Simulation summary

Crystal; Case; Functional; Remark; Atoms-in-molecules (AIM) charge on the Y undergoing attack [e]; Bader charge of the leaving oxygen [e]; Atoms-in-molecules (AIM) net charge of the molecule's attacking hydrogen [e]; Bader charge q(H) of the transferred atom [e]
amorphous Y2O3 network; reaction Y-O + H2 → Y-H + H-O of one molecule with one Y-O bond, pre-reaction complex at one 2.32 Å bond chosen for its low TS energy, attacked Y coordinated by 6 O, leaving O by 3 Y at 96° and 131° to that bond; r²SCAN+rVV10; "a learned potential made the glass; other bonds change too"; 2.18; -1.42; -0.10; 0.05